DFT results

the gas-phase dissociation GeBr → Ge + Br by ωB97M-V//ωB97X-D3(BJ) (remark: not checked against measurements; an atom's spin-orbit lowering may be too small) → bond dissociation energy at 0 K 3.43 eV
H atom loss from gaseous GaH(AsH3) to form Ga(AsH3) by r²SCAN-D4//ωB97X-D3(BJ) (remark: not checked against measurements) → bond dissociation energy at 0 K 2.71 eV